Formula, Symmetry, Functional, Mean atomic volume [Å^3/atom]
Cu2InLi6, Immm, HSE06 hybrid DFT, 16
RuZr4, R-3m, BEEF-vdW, 21